Simulation summary

DFT (r2SCAN) predicts that Pb incorporated on the In sublattice in cubic In$_2$O$_3$ (Wyckoff position 24d, coordinated by 6 O at an average distance of 2.19 Å) has a Q$_{Bader}$(Pb), q = +1 of 2.13 e.
LAK on r²SCAN geometries predicts that an O atom (bonded to 2 In and 2 Zn at 1.92 to 2.24 Å) in amorphous indium gallium zinc oxide with an atomic ratio of In:Ga:Zn = 3:1:1 (quenched structure 3, no defects) (remark: such values missed their lab check; a learned potential made the glass) has a ¹⁷O quadrupole coupling constant (C_Q) of 2.01 MHz.